Computed values

We ran DFT (r2SCAN) on AgSeS (space group P2/m, no. 10) and found that its width of hyperbolic range is 0.00 eV and its mean interband ε2 from 800 to 2500 nm is 7.3.
When CuMn2(PO4)2 (space group P-1) is calculated with hybrid DFT (HSE06), the sizes of the largest moments within atomic spheres (Mn) is 4.21 μB and the sizes of the largest moments within atomic spheres (Cu) is 0.75 μB.